Calculated properties

compound	symmetry	case	functional	mean isomer shift δ with respect to InSb [mm/s]
Sr2CaPd4Sb3	P-4m2, #115	121Sb Mössbauer resonance	r²SCAN	1.52
PdPt3Sb8	R-3, #148	121Sb Mössbauer resonance	r²SCAN	-0.49